Simulation summary

Crystal, Symmetry, System, Method, Remark, "Near-Fermi-level density of states (DOS, window half-width ≈ 0.2 eV) [states/eV per atom]"
VNiGe, P21/m, "(110) surface, 11.3 Å film", N12, -, 0.860
SrPdSi, #198, "(001) surface plane, 6.5 Å film", r²SCAN+rVV10, -, 0.473
BaCu2Si, Pmmn, -, rev-vdW-DF2, -, 0.415
Sr4Zn, I4/m, "(101) surface, 7.5 Å film", WC, -, 1.010
Nb2W5, #166, -, PBEsol, -, 0.412
Ti2Co2Pd, #127, "(100) surface plane, 13.5 Å film", HSE06, -, 0.584
Au8CuGe2, #12, "(010) surface plane, 5.3 Å film", LDA, -, 0.252
Sr2PdAg, -, "(110) film, about 13 Å thick, with Cu for the outermost Ag", LDA, doubtful, 0.516